Within r2SCAN, GaNb₃(PO₄)₆ (R3) is found to have a mean phonon frequency (Ga) of 228 cm-1, a mean phonon frequency (Nb) of 273 cm-1, a mean phonon frequency (P) of 649 cm-1 and a mean phonon frequency (O) of 512 cm-1. Within r2SCAN, cesium orthophosphate (Cs₃PO₄) (Pnma) is found to have a static dielectric constant of 8. Cu3NbSe3S (R3m) (at 600 K) was studied in r2SCAN, where its lattice thermal conductivity (a) equals 2.3 W/(m K), its lattice thermal conductivity (b) equals 2.3 W/(m K) and its lattice thermal conductivity (c) equals 2.2 W/(m K). ordered LiTa₀.₅Nb₀.₅O₃ (R3) was studied in r2SCAN (remark: signs depend on the cell's orientation), where its piezoelectric stress coefficient (e11) equals -0.05 C/m², its piezoelectric stress coefficient (e14) equals 0.06 C/m², its piezoelectric stress coefficient (e15) equals 3.52 C/m², its piezoelectric stress coefficient (e22) equals 2.42 C/m², its piezoelectric stress coefficient (e31) equals 0.29 C/m² and its piezoelectric stress coefficient (e33) equals 1.80 C/m². Within r2SCAN, NaCrSe2 (R-3m) (at 300 K) is found to have a median free path (heat carriers) of 20 nm, a median speed (heat carriers) of 2.2 km/s and a median lifetime (heat carriers) of 8.9 ps. Within r2SCAN+U, CsBa2Cr2F11 (I4/mmm) is found to have a nearest neighbours (Cr–F) of 1.90 Å, a nearest neighbours (Ba–F) of 2.77 Å and a nearest neighbours (Cs–F) of 3.12 Å. Within r2SCAN, NbGa3 (I4/mmm) is found to have a phonon-limited resistivity at 300 K of 25 μΩ cm. MnRh3Ga2 (P-3m1) was studied in PBEsol, where its resistivity at 300 K (a) equals 9.1 μΩ cm and its resistivity at 300 K (c) equals 12 μΩ cm. SrMgCr(PO₄)₂ (P-1) was studied in r2SCAN+U (remark: without LO-TO splitting), where its highest zone-center phonon equals 1153 cm⁻¹. Zr₂Ni₃P₃ (Pnma) was studied in PBEsol, where its resistivity at 300 K (a) equals 90 μΩ cm, its resistivity at 300 K (b) equals 62 μΩ cm and its resistivity at 300 K (c) equals 89 μΩ cm. Within HSE06 + spin-orbit coupling, holes in Ca₂ZnMoO₆ (P2₁/c) is found to have a Seebeck coefficient at 600 K (doping 1e+18 per cm³) of 845 μV/K, a Seebeck coefficient at 600 K (doping 1e+19 per cm³) of 647 μV/K, a Seebeck coefficient at 600 K (doping 1e+20 per cm³) of 449 μV/K and a Seebeck coefficient at 600 K (doping 1e+21 per cm³) of 253 μV/K. La3AgO6 (P2/m) was studied in r2SCAN, where its highest polar longitudinal frequency equals 636 cm-1. SrAg₂SiSe₃S (P1) was studied in r2SCAN+rVV10 and r2SCAN (remark: signs depend on the cell's orientation), where its piezoelectric stress coefficient (e11) equals 0.17 C/m², its piezoelectric stress coefficient (e12) equals 0.06 C/m², its piezoelectric stress coefficient (e13) equals 0.17 C/m², its piezoelectric stress coefficient (e14) equals 0.01 C/m², its piezoelectric stress coefficient (e15) equals 0.17 C/m² and its piezoelectric stress coefficient (e16) equals 0.12 C/m². Within r2SCAN, Bi₂MoO₆ (Pca2₁) is found to have a vibrational free energy (50 K) of 60 meV/atom, a vibrational free energy (100 K) of 57 meV/atom, a vibrational free energy (200 K) of 44 meV/atom, a vibrational free energy (298 K) of 23 meV/atom, a vibrational free energy (600 K) of -79 meV/atom and a vibrational free energy (1000 K) of -270 meV/atom. Within HSE06 + spin-orbit coupling, electrons in YCrO₄F (C2/m) is found to have a highest power factor over relaxation time (300 K) of 5.4 ×10¹⁰ W/(m K² s), a highest power factor over relaxation time (600 K) of 12 ×10¹⁰ W/(m K² s) and a highest power factor over relaxation time (900 K) of 16 ×10¹⁰ W/(m K² s). Within r2SCAN+rVV10, MgZnTe2 (Pmn21) is found to have a rms displacement along one axis at 298 K (Mg) of 0.142 Å, a rms displacement along one axis at 298 K (Zn) of 0.136 Å and a rms displacement along one axis at 298 K (Te) of 0.124 Å.